Calculations on RbBa3(N3)Te3 (P21/c) with r2SCAN yield a mass density of 4.29 g/cc, an energy relative to competing phases of 25 meV/atom and a cohesion energy of 4.12 eV/atom.

Calculations on Ba2PtAg (Pmn21) with r2SCAN yield a mass density of 7.42 g/cc, an energy relative to competing phases of 36 meV/atom, a cohesion energy of 3.72 eV/atom and a Fermi-level density of states of 0.62 per eV per atom.

With r²SCAN+rVV10, we obtain for CsRuRhP2 (I-4m2) a mass density of 5.98 g/cc, a cohesion energy of 4.92 eV/atom and a Fermi-level density of states of 0.273 per eV per atom.

Calculations on fluorite-type cobalt disilicide (Fm-3m) with PBE yield a mass density of 4.97 g/cc, an energy relative to competing phases of -65 meV/atom, a cohesion energy of 5.18 eV/atom and a Fermi-level density of states of 0.35 per eV per atom. As measured, it has a density of 4.95 g/cm³ (cubic) and a cohesive energy of 341.1 kcal/mol (latent heat of sublimation).

With r2SCAN, we obtain for Rh2TiTe4 (C2/m) a mass density of 7.63 g/cc, an energy relative to competing phases of 38 meV/atom, a cohesion energy of 4.10 eV/atom and a Fermi-level density of states of 0.29 per eV per atom.

With r2SCAN, we obtain for Li2Mg3S4 (R-3m) a mass density of 2.38 g/cc, an energy relative to competing phases of 19 meV/atom and a cohesion energy of 3.84 eV/atom.

With r²SCAN+rVV10, we obtain for GeOF2 (Cmcm) a mass density of 4.99 g/cc, an energy relative to competing phases of 19 meV/atom and a cohesion energy of 4.47 eV/atom.

With PBEsol, we obtain for YPtGe2 (Immm) a mass density of 9.41 g/cc and a Fermi-level density of states of 0.33 per eV per atom.